Simulation summary

PBE0-D3(BJ) predicts that the gas-phase reaction Hf(nPr)(NMe2)3 → Hf(NMe2)3 + nPr (remark: not checked against measurements) has a bond dissociation enthalpy at 298 K of 301.5 kJ mol⁻¹ and a reaction entropy change at 298 K, 1 bar of 194 J/(mol K). CCSD(T)//PBE0-D3(BJ) predicts that the gas-phase reaction P(iPr)3 → P(iPr)2 + iPr has a bond dissociation enthalpy at 298 K of 276.9 kJ mol⁻¹. ωB97M-V//PBE0-D3(BJ) gives the gas-phase reaction SiH3(CH2Ph) → SiH3 + CH2Ph a bond dissociation enthalpy at 298 K of 319.5 kJ mol⁻¹, a Gibbs free energy of reaction at 298 K and 1 bar of 271 kJ mol⁻¹, a Gibbs free energy of reaction at 500 K and 1 bar of 237 kJ mol⁻¹ and a Gibbs free energy of reaction at 700 K and 1 bar of 202 kJ mol⁻¹. CCSD(T)//PBE0-D3(BJ) gives the gas-phase reaction AlH2(tBu) → AlH2 + tBu (remark: not checked against measurements) a bond dissociation enthalpy at 298 K of 288.2 kJ mol⁻¹. ωB97M(2)//PBE0-D3(BJ) predicts that the gas-phase reaction TeMe(nPr) → TeMe + nPr (remark: spin-orbit coupling is treated only roughly) has a bond dissociation enthalpy at 298 K of 220.6 kJ mol⁻¹. CCSD(T)//PBE0-D3(BJ) gives the gas-phase reaction ZrF3(OH) → ZrF3 + OH (remark: not checked against measurements) a bond dissociation enthalpy at 298 K of 540.1 kJ mol⁻¹. ωB97M(2)//PBE0-D3(BJ) predicts that the gas-phase reaction GaMe2(NH2) → GaMe(NH2) + Me (remark: not checked against measurements) has a bond dissociation enthalpy at 298 K of 325.9 kJ mol⁻¹. CCSD(T)//PBE0-D3(BJ) gives the gas-phase reaction HfF4(thf) → HfF4 + THF (thf: tetrahydrofuran) (remark: not checked against measurements) a bond dissociation enthalpy at 298 K of 102.2 kJ mol⁻¹. CCSD(T)//PBE0-D3(BJ) gives the gas-phase reaction TiMe(NMe2)3 → TiMe(NMe2)2 + NMe2 (remark: not checked against measurements) a bond dissociation enthalpy at 298 K of 362.1 kJ mol⁻¹. ωB97M(2)//PBE0-D3(BJ) gives the gas-phase reaction Sc(tBu)3 → Sc(tBu)2 + tBu (remark: not checked against measurements) a bond dissociation enthalpy at 298 K of 257.9 kJ mol⁻¹. ωB97M-V//PBE0-D3(BJ) gives the gas-phase reaction Al(OMe)3 → Al(OMe)2 + OMe (remark: not checked against measurements) a bond dissociation enthalpy at 298 K of 478.5 kJ mol⁻¹, a Gibbs free energy of reaction at 298 K and 1 bar of 425 kJ mol⁻¹, a Gibbs free energy of reaction at 500 K and 1 bar of 387 kJ mol⁻¹ and a Gibbs free energy of reaction at 700 K and 1 bar of 349 kJ mol⁻¹. ωB97M-V//PBE0-D3(BJ) in PySCF predicts that the gas-phase reaction MgCp(SMe) → MgCp + SMe (remark: not checked against measurements) has a bond dissociation enthalpy at 298 K of 324.6 kJ mol⁻¹. ωB97M-V//PBE0-D3(BJ) gives the gas-phase reaction BCl3(thf) → BCl3 + THF (thf: tetrahydrofuran) (remark: this method missed its lab check) a bond dissociation enthalpy at 298 K of 76.8 kJ mol⁻¹, a Gibbs free energy of reaction at 298 K and 1 bar of 25 kJ mol⁻¹, a Gibbs free energy of reaction at 500 K and 1 bar of -10 kJ mol⁻¹ and a Gibbs free energy of reaction at 700 K and 1 bar of -44 kJ mol⁻¹. ωB97M(2)//PBE0-D3(BJ) predicts that the gas-phase reaction V(CF3)4 → V(CF3)3 + CF3 (remark: the functionals disagree widely; a species has a lower, rearranged form) has a bond dissociation enthalpy at 298 K of 254.9 kJ mol⁻¹. CCSD(T)//PBE0-D3(BJ) predicts that the gas-phase reaction WCl5Br → WCl5 + Br (remark: spin-orbit coupling is treated only roughly) has a bond dissociation enthalpy at 298 K of 135.4 kJ mol⁻¹. PBE0-D3(BJ) gives the gas-phase reaction MnCp(CO)2(NCMe) → MnCp(CO)(NCMe) + CO (NCMe: acetonitrile) (remark: this method missed its lab check) a bond dissociation enthalpy at 298 K of 158.9 kJ mol⁻¹ and a reaction entropy change at 298 K, 1 bar of 186 J/(mol K). PBE0-D3(BJ) predicts that the gas-phase reaction MoBr3 → MoBr2 + Br has a bond dissociation enthalpy at 298 K of 321.4 kJ mol⁻¹ and a reaction entropy change at 298 K, 1 bar of 137 J/(mol K). ωB97M-V//PBE0-D3(BJ) gives the gas-phase reaction Zr(NEtMe)4 → Zr(NEtMe)3 + NEtMe (remark: not checked against measurements) a bond dissociation enthalpy at 298 K of 372.9 kJ mol⁻¹, a Gibbs free energy of reaction at 298 K and 1 bar of 312 kJ mol⁻¹, a Gibbs free energy of reaction at 500 K and 1 bar of 269 kJ mol⁻¹ and a Gibbs free energy of reaction at 700 K and 1 bar of 226 kJ mol⁻¹. r2SCAN-D4//PBE0-D3(BJ) gives the gas-phase reaction CoCp(C4H6) → CoCp + butadiene (C4H6: butadiene) (remark: not checked against measurements) a bond dissociation enthalpy at 298 K of 306.8 kJ mol⁻¹. PBE0-D3(BJ) predicts that the gas-phase reaction BiCl2(NiPr2) → BiCl2 + NiPr2 (remark: not checked against measurements) has a bond dissociation enthalpy at 298 K of 175.5 kJ mol⁻¹ and a reaction entropy change at 298 K, 1 bar of 191 J/(mol K). ωB97M-V//PBE0-D3(BJ) predicts that the gas-phase reaction TaCl3(OH)2 → TaCl2(OH)2 + Cl has a bond dissociation enthalpy at 298 K of 386.3 kJ mol⁻¹, a Gibbs free energy of reaction at 298 K and 1 bar of 343 kJ mol⁻¹, a Gibbs free energy of reaction at 500 K and 1 bar of 314 kJ mol⁻¹ and a Gibbs free energy of reaction at 700 K and 1 bar of 284 kJ mol⁻¹. r2SCAN-D4//PBE0-D3(BJ) gives the gas-phase reaction GeCl(NMe2)3 → GeCl(NMe2)2 + NMe2 (remark: not checked against measurements) a bond dissociation enthalpy at 298 K of 257.2 kJ mol⁻¹. CCSD(T)//PBE0-D3(BJ) gives the gas-phase reaction V(vinyl)Cl3 → VCl3 + vinyl (remark: not checked against measurements; the program warned about an electronic state) a bond dissociation enthalpy at 298 K of 232.8 kJ mol⁻¹. r2SCAN-D4//PBE0-D3(BJ) gives the gas-phase reaction TeCl(OEt) → TeCl + OEt (remark: not checked against measurements; spin-orbit coupling is treated only roughly) a bond dissociation enthalpy at 298 K of 203.3 kJ mol⁻¹.